{"compound": "bare monoclinic ZrO2(-111)", "system": "ordered monolayer of the phosphonic acid C11H25O3P (R-PO(OH)2 → RPO3H* + H*, R = undecyl, H* on a surface anion)", "method": "optB88-vdW on rev-vdW-DF2 geometries", "remark": "not checked against measurements; a small difference, which magnifies errors; at one density or more, a proton has passed between the heads, so the equation gives their average form; at one density or more, protons moved, so the layer isn't quite the equation's product", "reaction energy per added molecule (on going from 2.25 to 4.51 per nm², negative if favourable) [eV]": -3.1}